Simulation summary

## AlInP2 in No. 115, Rh on the In site (Rh_In)
r²SCAN results
remark: this charge state isn't settled
Bader charge on Rh for defect charge state q = 0: 0.00 e
Bader charge on Rh for defect charge state q = -1: -0.03 e
Bader charge on Rh for defect charge state q = -2: -0.06 e

## RuSi (ruthenium monosilicide) in No. 221, Pd dissolved, rich limits set by the pure elements or spontaneous vacancies, ignoring other compounds
optB86b-vdW on r²SCAN geometries results
remark: not checked against measurements
equilibrium Ea for interstitial diffusion from the ground-state site, Ru-rich: 6.60 eV
equilibrium Ea for interstitial diffusion from the ground-state site, Si-rich: 7.20 eV

## amorphous indium gallium zinc oxide with an atomic ratio of In:Ga:Zn = 5:1:3, In atom (bonded to 6 O; to 5 O without the defect; 3.09 Å from the defect) at interstitial H (charge -1; as a hydroxyl; nearest metals Zn at 2.3 Å, In at 2.6 Å, Ga at 2.8 Å, In at 2.9 Å and Zn at 3.0 Å)
r²SCAN results
remark: not checked against measurements; a learned potential made the glass; it may ionize in a larger cell; metals trap two of the electrons, and in HSE06 such forms are almost never as stable as charge +1; without the cell's charged background, about 0.2 eV higher per unit of positive charge; with the core hole its sign may differ
ΔEB(In 1s, initial state) with respect to the pristine-film In average: -0.34 eV
initial-state indium 1s core-electron binding energy minus that of the same atom without the defect: -0.01 eV

## product complex of the gas-phase ligand exchange MoO2(acac)2 + SiH(CH3)3 → MoH(O)2(acac) + Si(CH3)3(OC(CH3)(CHC(CH3)(O))), singlet; acac: acetylacetonate
ωB97X-D3(BJ) results
entropy change from the isolated reactants at 298 K and 1 bar: -175.3 J/(mol K)
net Hirshfeld charge on the first reactant moiety: -0.09 e

## splitting of the silicon model compound SiH(SiH3)2-SiH3 at the Si-Si bond by the OH⁻ anion in water, 4 further explicit waters, etchant at 1 mol/L, associative path
r²SCAN-D4/SMD//B3LYP-D4 results
remark: this method missed its lab check
maximum Gibbs energy rise from the reactants or any minimum to a later transition state at 25 °C: 65.4 kJ/mol
decadic logarithm of the Eyring–Polanyi rate per bond in s⁻¹ at 25 °C with etchant at 1 mol dm⁻³: 1.3

## Nb_5 on single-layer MoSe2, lowest form found, unreacted with the surface
PBEsol results
remark: the same calculation in r2SCAN+rVV10 missed its lab check; rests on an intact structure that is metastable against reacting with the surface; the program warned about an electronic state
dissociation energy into adsorbed 3-atom and 2-atom clusters: 4.08 eV

## a-In-Ga-O (cation ratio In:Ga = 1:5), O atom (bonded to 2 In and 1 Ga at 1.82 to 2.19 Å), defect-free, quenched sample 5
r²SCAN results
remark: such values missed their lab check; a learned potential made the glass
oxygen-17 quadrupolar coupling C_Q: 4.91 MHz
asymmetry parameter η of the electric field gradient tensor: 0.43

## PtAl2 (platinum dialuminide) in No. 225, fluorite-type structure, in tension along [210], other stresses relaxed
r²SCAN results
remark: past the first instability in r2SCAN
true stress σ at a tensile strain of 10%: 11.1 GPa
true stress σ at a tensile strain of 12.5%: 13.4 GPa
true stress σ at a tensile strain of 15%: 15.9 GPa
true stress σ at a tensile strain of 17.5%: 18.6 GPa
true stress σ at a tensile strain of 20%: 20.9 GPa
true stress σ at a tensile strain of 22.5%: 23.0 GPa

## bare rutile SnO2(110), band of the antisymmetric Sn-O stretch of O bonded to Mo and three Sn (mixed with the Sn-O stretch of O bonded to Mo and Sn; the lower in wavenumber of 2 such; one mode per cell) at the reacting site after the step MoO2Cl2 → MoO2Cl* + Cl*, 1.3 nm² cell
r²SCAN+rVV10 results
remark: not checked against measurements; the product may have lower forms
per-cell infrared absorption intensity for light polarized normal to the surface: 0.8 km/mol

## amorphous Ga-Zn oxide (Ga:Zn = 1:2), O atom (bonded to 1 Ga and 2 Zn; 3.13 Å from the defect) at interstitial H (charge -1; as H on metal; nearest metals Zn at 1.7 Å, Ga at 1.7 Å, Ga at 2.7 Å, Zn at 2.8 Å and Zn at 3.1 Å)
HSE06 on r²SCAN geometries results
remark: such values missed their lab check; a learned potential made the glass; usually not the lowest form at this charge
oxygen-17 quadrupolar coupling C_Q: 5.57 MHz

## Ge-O bond cleavage in Ge(OH)3-OGe(OH)3 by (COOH)2(aq), with Ge(OH)3-OGe(OH)3 as a model cluster for GeO2, 3 further explicit waters, etchant at 1 mol/L, associative path
ωB97M-V/SMD//B3LYP-D4 results
remark: this method missed its lab check
Eel(INT3, adduct) − Eel(separated reactants): -81.8 kJ/mol
electronic energy of the 4th TS (H is transferred) minus the sum of the electronic energies of the isolated reactants: -65.0 kJ/mol
ΔE(INT4, adduct) vs. separated reactants: -76.2 kJ/mol
electronic energy of the fifth transition state relative to the separated reactants (2 H transfers): -44.6 kJ/mol
ΔEel(INT5, adduct) vs. separated reactants: -62.0 kJ/mol
electronic energy ΔE of the product complex referenced to the free reactants: -78.0 kJ/mol

## third intermediate in the aqueous cleavage of the Si-P bond of SiF3-PH2 (a cluster model of phosphorus-doped silicon) by HF2⁻, 3 further explicit waters, etchant at 1 mol/L, associative path; at this point: adduct
B3LYP-D4/C-PCM results
internuclear distance of the scissile Si–P bond to the leaving group: 2.564 Å